(001)-oriented Pt₃NiCo₂ surface (C2/m), slab: large by r²SCAN => E_ads(O) from r2SCAN 1.43 eV
(001)-oriented Ag₄NiTi₄ surface (I4/mmm), slab: large by r²SCAN => E_ads(O) from r2SCAN -0.15 eV
(100)-oriented rocksalt HfC surface, slab: large by r²SCAN => E_ads(O) from r2SCAN -0.09 eV
(011̄2)-oriented PtNi surface (R3̄m), slab: large by r²SCAN => E_ads(O) from r2SCAN 0.85 eV
(001)-oriented Pt₄IrCo₄ surface (Cmcm), slab: large by r²SCAN => E_ads(O) from r2SCAN 1.26 eV
Co6GeSi (P4/mmm), (112) surface, slab: large by r²SCAN => E_ads(O) from r2SCAN -0.26 eV
(001)-oriented PdFe₃B₂ surface (P1̄) by r²SCAN => E_ads(O) from r2SCAN -0.37 eV
(0001)-oriented CuNb₄Ti₂₀Hf₈C₂₀S₁₆ surface (P3m1), slab: large by r²SCAN => E_ads(O) from r2SCAN 2.09 eV
(001)-oriented La₂PbSb₂Te₃ surface (P4/nmm), slab: large by r²SCAN => E_ads(O) from r2SCAN 0.82 eV